3-atom Ni cluster on θ-TaN(0001) with a full layer of NH in the sites of the next N, non-reacted adsorption configuration
functional: DFT (PBEsol)
remark: the same calculation in r2SCAN+rVV10 missed its lab check; rests on an intact structure that is metastable against reacting with the surface; an idealized termination
energy difference between heaped or upright and flat-lying structures (former minus latter): 1.57 eV

Ru(0001) covered by a quarter monolayer of hcp-hollow O in a (2×2) structure, band of the torsion of CH3 bonded to N (4 modes per cell) at the reacting site after the step Ti(NMe2)4 → Ti(NMe2)3* + NMe2*, in-plane cell area of 1.0 nm²
functional: rev-vdW-DF2
remark: not checked against measurements; the product may have lower forms
out-of-plane IR intensity per cell: 11 km/mol

near-interface H_i at the GaN(1-100)/SiO2 interface, distance to interface 1 = 0.1 Å, in a-SiO2, CN(N) = 1 at q = +1, CN(N) = 1 at q = -1
functional: hybrid DFT (HSE06)
remark: one site in one model; the H stays a proton, with its electrons on the stack's own atoms
total spin magnetic moment (q = 0): 1 Bohr magnetons
shortest bond distance from the H atom, to a neighbouring N, charge state 0: 1.019 angstrom
Q(H) from IAO analysis, charge state 0: 0.29 e
largest atomic Hirshfeld spin population, on Ga, charge state 0: 0.36 Bohr magnetons

hexagonal cobalt (Co) (P6_3/mmc, no. 194), step running along [1-210] that results from misorientation towards (10-10) on the (10-11) surface, vicinal surface: (30-32), unreconstructed, step height: one layer, terrace width: 12.5 Å, terrace termination: short d_12, edge termination: 2nd lowest PBEsol energy, min. CN: 6 (Co)
functional: RPBE on rescaled PBEsol geometries
remark: the same calculation in r2SCAN+rVV10 missed its lab check; depends on the convention for the terraces' area, here their perpendicular projection
step energy per repeat unit along the edge: 386 meV
step formation energy β per unit length: 153.5 meV/Å

Ti substituting for Cu at the Σ5 (310)[001] symmetric tilt grain boundary in fcc Cu, one Ti atom per 0.20 nm² of boundary, pulled along its normal at 0 K with the lateral lattice held, 40-site bicrystal 3.6 Å across at its narrowest with boundaries 12 Å apart, strain counted from the clean bicrystal's length
functional: DFT (r2SCAN)
distance between the Cu-Ti neighbours that the load stretches most (at the highest stress): 3.90 Å
maximum cavity radius at peak stress, measured to the closest nucleus: 2.2 angstrom
maximum transverse slip between neighbouring atoms at the ideal strength point: 0.2 angstrom

uncoated hexagonal La2O3 (0001), ordered monolayer of the thiol C18H38S (R-SH → RS* + H*, R = octadecyl, H* on a surface anion), 3.74 molecules/nm², 2 per cell
functional: rev-vdW-DF2
remark: this kind of calculation missed its lab check; includes a rearrangement of the surface
molecular layer thickness, taken as the vertical distance from the uncoated surface's top atom to the layer's top atom, H not counted: 17.4 angstrom

4H-SiC(0001), with one OH on each top Si atom, ordered monolayer of the aminosilane C8H21NSi (O-H* + R-SiMe2(NMe2) → O-SiMe2R* + HNMe2, R = butyl), 2.44 molecules per nm², 1 per cell
functional: rev-vdW-DF2
remark: this kind of calculation missed its lab check; on the hexagonally stacked one of this polytype's two terraces; such tilts were far too large
chain tilt θ_t away from the perpendicular to the surface: 55 degrees

one H2 molecule on free-standing pristine monolayer 1H-WS2
functional: r²SCAN+rVV10
remark: r2SCAN+rVV10 missed its lab check on the few such cases measured; assumes that the spin changes freely; the gas bonds to the opening on its way, and may stay there; the molecule splits and forms again on the way
ΔE‡ for passage through the sheet from the physisorption well: 5.33 eV

monoclinic hafnium dioxide (P2_1/c, no. 14), complex of Cu in an interstitial position and Mg at the Hf position (Cu_{i}–Mg_{Hf}), charge 0, spin 1/2, about C1 symmetry, nucleus: O with 1 Cu at 1.93 Å and 3 Hf at 2.12 to 2.19 Å, 1.93 Å from the atom with the most spin
functional: hybrid DFT (HSE06)
net p-electron spin within the atom's projector augmented-wave sphere: 0.066 electrons

the aqueous cleavage of the Ge-S bond of Ge(OH)3-SGeH3 (a cluster model of sulfur-passivated germanium) by H3PO4, 3 further explicit waters, etchant at 1 mol/L, associative path
functional: ωB97M-V/SMD//B3LYP-D4
remark: this method missed its lab check
relative Gibbs energy of the pre-reactive complex (25 °C, separated reactants as zero): 20.8 kJ/mol

amorphous phase of In-Ga-Zn-O with 5:1:6 cation stoichiometry, O atom (of a hydroxyl; neighbours In at 2.14 Å (which has 6 O), In at 2.40 Å (5 O); H at 0.988 Å; 0.99 Å from the defect) at an O vacancy holding two H (charge +2; as one H on metal and a hydroxyl; the missing O was bonded to 2 In and 1 Ga; nearest metals Ga at 1.8 Å, In at 2.3 Å, In at 2.4 Å, Zn at 3.4 Å and Zn at 3.7 Å)
functional: LAK ΔSCF on r²SCAN geometries
remark: a learned potential made the glass; without the cell's charged background, about 0.2 eV higher per unit of positive charge
oxygen 1s core-level binding energy minus its mean value in the film without defects: 1.07 eV

rupture of the Si–N linkage of Si(OH)3-NH2, a molecular model of silicon nitride, by F⁻ together with NH4⁺ in aqueous medium, 3 further explicit H2O molecules, [etchant] 1 M, preassociated, second alternative path, associative pathway
functional: ωB97M-V/C-PCM//B3LYP-D4
remark: this method missed its lab check; ωB97M-V's Si-N barriers are far below those from measured etch rates
largest free energy barrier at 25 °C measured from the reactants or any preceding minimum: 49.6 kJ/mol

Al-doped tetragonal (P42/nmc) ZrO2 with Al on 12.5% of cation sites and compensating vacancies on 3.12% of O sites, ε_xx = ε_yy = 0% referred to the polar phase's (111) plane, this phase's own lowest-energy orientation, one SQS realization, Zr28Al4O62
functional: HSE06 on r²SCAN+rVV10 geometries
remark: not checked against measurements; the tetragonal cell is distorted, and is tetragonal only on average
calculated VBM–CBM gap (counting any defect levels): 5.4 eV

bare NiO(100), recoil ejection of Ni from the surface, kick along the outward normal to the Ni atom, which has 5 Ni-O bonds to the surface and lies 0.01 Å below the highest atom, 1.38 nm² cell at 0 K
functional: HSE06 on r²SCAN geometries
remark: not checked against measurements
single-point removal energy of neutral Ni with no geometry optimization: 9.24 eV

Mg solute atom at the [1-10]-axis Σ3 symmetric tilt CSL boundary on the (112) plane of bcc W, solute coverage of one atom per 0.74 nm²
functional: DFT (PBEsol)
remark: only its sign in r2SCAN was checked against measurements
ΔW_sep per solute atom (Rice-Wang), as-cleaved solute site, negative for embrittlement: -1.79 eV

trigonal tungsten semicarbide (W2C) (P-31m, no. 162), O hopping between interstitial positions
functional: RPBE on rescaled r²SCAN geometries
remark: not checked against measurements
classical energy barrier to three-dimensional migration (no ZPE): 1.85 eV
energy barrier to diffusion in 3D with zero-point vibrational energy from r2SCAN: 1.84 eV

bulk SnF4 (I4/mmm), etch reaction SnF4(s) + CO(g) → SnF4(CO)(g)
functional: HSE06-D3(BJ)//r²SCAN+rVV10
remark: only r2SCAN+rVV10 has a lab check's verdict
overall reaction energy per atom removed: 1.46 eV

In-Zn-O in the amorphous phase (In:Zn at. ratio 1:1), O atom (bonded to 3 In; 3.11 Å from the defect) at an O vacancy (charge +2; the missing O was bonded to 1 In and 2 Zn; nearest metals Zn at 2.1 Å, Zn at 2.1 Å, In at 2.5 Å, In at 3.4 Å and Zn at 3.5 Å)
functional: DFT (r2SCAN)
remark: not checked against measurements; a learned potential made the glass; without the cell's charged background, about 0.2 eV higher per unit of positive charge; with the core hole its sign may differ
O 1s XPS binding energy shift (initial-state approximation) referenced to the mean of all O sites in the defect-free film: -0.17 eV
initial-state oxygen 1s core-electron binding energy minus that of the same atom without the defect: 0.06 eV

a-Al2O3 surface, OH coverage 7.2 nm⁻², reaction O-H* + Si2Cl6 → O-Si(SiCl3)Cl2* + HCl (first ligand exchange; SiCl3 = trichlorosilyl), A = 1.11 nm² per surface cell
functional: r²SCAN+rVV10
remark: one patch of a glass that a learned potential made; other bonds change too
d_Si-O (new bond, final state): 1.57 angstrom

TiCl4* dissociation into TiCl3* and Cl* on Al-terminated Al3Ti(110) with 17.1 preadsorbed H atoms per nm², in-plane cell area 1.4 nm²
functional: rev-vdW-DF2
remark: this method missed its lab check on clean surfaces' barriers; the search may have missed a lower arrangement of the layer; it binds differently on the clean surface
ΔE_TS relative to the clean surface (gas-phase reference for both): 0.64 eV

bare β-Ga2O3 (010) surface, Ti atom (in Cl3Ti; bonded to 3 Cl, and to 2 O of the surface) of the adsorbed product of the step TiCl4 → TiCl3* + Cl*, surface coverage 0.73 nm⁻²
functional: PBEsol ΔSCF on r²SCAN+rVV10 geometries
remark: not checked against measurements; the surface is metastable, as it has a lower form; the product may have lower forms; less sure, as electrons probably drifted into a level that the hole pulls down; less sure for a transition metal in a compound
Ti 2p3/2 chemical shift referenced to the titanium atom bonded to 4 Cl in the free TiCl4 molecule: -1.23 eV

clean GaAs(111)B-(2×2) surface, reaction AsH2C(CH3)3(g) → AsHC(CH3)3* + H* (dissociative adsorption) at two atoms of one trimer (bare As and bare As), A = 1.66 nm² per surface cell
functional: transition-state theory on rev-vdW-DF2//r²SCAN+rVV10
remark: r2SCAN+rVV10 missed its lab check on barriers
log10 of the surface reaction rate constant in s⁻¹, starting from the adsorbed state, at 400 °C: -0.2
log10 of the surface reaction rate constant in s⁻¹, starting from the adsorbed state, at 550 °C: 2.1
log10 of the surface reaction rate constant in s⁻¹, starting from the adsorbed state, at 700 °C: 3.7

orthorhombic rhodium silicide (RhSi) (Pnma, no. 62), He hopping between interstitial positions, path involves Si kick-out, forming He_Si
functional: r²SCAN+rVV10 on rescaled r²SCAN geometries
remark: not checked against measurements
classical energy barrier to three-dimensional migration (no ZPE): 1.28 eV
energy barrier to diffusion in 3D with zero-point vibrational energy from r2SCAN: 1.23 eV

bare monoclinic ZrO2(001), ordered monolayer of the alcohol C8H18O (R-OH → RO* + H*, R = octyl, H* on a surface anion), 2.48 molecules per nm², 2 per cell
functional: r²SCAN+rVV10 on rev-vdW-DF2 geometries
remark: this kind of calculation missed its lab check; such changes were mostly too negative; the surface may rebuild to a lower form
ΔΦ (vacuum level shift, no band bending): -0.94 eV

hexagonal gallium(III) nitride, complex of F in an interstitial position and Sn at the Ga position (F_{i}–Sn_{Ga}), global-minimum configuration found for each charge state
functional: hybrid DFT (HSE06)
remark: not checked against measurements
relaxation volume of the defect with charge +1, electron chemical potential at the VBM: 17.2 Å^3
relaxation volume ΔV_rel of the +1 charge state, Fermi energy at the conduction band edge: 23.3 Å^3
change in formation energy per unit tensile biaxial strain in the (001) plane for charge state +1 with the Fermi level at the valence band maximum: -259 meV/%
strain derivative of the defect formation energy for uniaxial stress along [100] (tensile strain positive), charge state +1, E_F at the VBM, minimum over defect orientations: -103 meV/%
max ∂E_form/∂ε for [100] uniaxial stress, tension positive, maximum taken over orientations, charge state q = +1, ε_F = VBM: -80 meV/%

short-circuited SrIrO3(001)/wurtzite GaN(0001)/SrIrO3(001) capacitor with IrO2-terminated electrodes, N = 8 cation layers, cubic (Pm-3m) perovskite SrIrO3 electrodes in-plane strained to the film, one domain
functional: r²SCAN+rVV10
remark: not checked against measurements
minimum in-plane principal strain applied to the electrode to match the film (positive for tension): -1.6 %
maximum in-plane principal strain applied to the electrode to match the film (positive for tension): 2.2 %

gold interstitial in amorphous Ta4N5, geometry-optimized from the largest cavities, site average
functional: RPBE on r²SCAN geometries
remark: the same calculation in r2SCAN missed its lab check; a learned potential made the glass; an estimate, as the glass settled further at some sites; single hops understate the barrier to diffusion
transition-state solution energy for the easiest hop, relative to bulk gold: 3.34 eV

the gas-phase insertion W(CH3)6 + SiCl2 → W(SiCl2CH3)(CH3)5
functional: transition-state theory with Eckart tunneling on PW6B95-D3(BJ)//ωB97X-D3(BJ) (ωB97X-V for some structures)
remark: the same calculation in ωB97M-V missed its lab check on rates; overstated, as the saddle lies below the reactants; may be far slower at low pressure
log10 of the high-pressure-limit rate constant (cm³ molecule⁻¹ s⁻¹) at 100 °C: -13.6
log10 of the high-pressure-limit rate constant (cm³ molecule⁻¹ s⁻¹) at 200 °C: -13.9
log10 of the high-pressure-limit rate constant (cm³ molecule⁻¹ s⁻¹) at 300 °C: -14.2
log10 of the high-pressure-limit rate constant (cm³ molecule⁻¹ s⁻¹) at 400 °C: -14.3

polar orthorhombic (Pca21) HfO2 with La on 12.5% of the cation sites and Mo on 6.25% of the cation sites, at zero stress, single quasirandom Hf26La4Mo2O64 supercell without domain walls, tensor axes: 1 long axis, 3 along P (P = 0 in fluorite)
functional: DFT (r2SCAN)
remark: not checked against measurements
effective thin-film piezoelectric constant d33,f, clamped in plane, along c: -5.55 pm/V

Ir(C2H5)(CO)3* fragmentation step giving Ir(CO)3* + C2H5* on an Ir(111) slab
functional: RPBE//rev-vdW-DF2
remark: a ligand is bound by another atom than usual
E_a from the adsorbed reactant: 1.35 eV

MoF6 on the unpassivated (111) face of bixbyite-phase In2O3, adsorbed without dissociation, 0.56/nm²
functional: r²SCAN+rVV10
remark: not checked against measurements; partly dissociated, with a bond stretched by over 18%; at best metastable, as a reacted form is lower in r2SCAN+rVV10; a bond of the surface opens
adsorbate binding energy E_b (more negative = stronger binding): -2.13 eV

aqueous Si-N bond cleavage of SiF2-NH in the SiF2NH(SiH2NH) ring (silicon nitride cluster model) by water, associative route in pure H₂O, 3 explicit waters in addition to the reactants
functional: PBE0-D3(BJ)/SMD//B3LYP-D4
remark: this method missed its lab check
relative Gibbs energy of the pre-reactive complex (25 °C, separated reactants as zero): 22.1 kJ/mol
relative Gibbs energy of TS1 (Si-O formation, 25 °C, separated reactants taken as zero): 29.0 kJ/mol
Gibbs free energy of the first intermediate (adduct) relative to the separated reactants at 25 °C: 18.8 kJ/mol
ΔG(TS2, 3 H transfers) vs. separated reactants at 25 °C: 18.5 kJ/mol
Gibbs free energy of the second intermediate (adduct) relative to the separated reactants at 25 °C: -70.6 kJ/mol
ΔG(TS3, Si–N cleavage) vs. separated reactants at 25 °C: -68.6 kJ/mol